First-principles data

1. BH3* → BH2* + H* on Ru(0001) precovered with 1.3 hfac nm⁻², 1.59 nm² cell, hfac: hexafluoroacetylacetonate: r²SCAN+rVV10//rev-vdW-DF2 (remark: the same calculation in rev-vdW-DF2 missed its lab check on clean surfaces' barriers; any barrier to entering the layer is left out) apparent activation energy relative to the gas-phase reactant -3.11 eV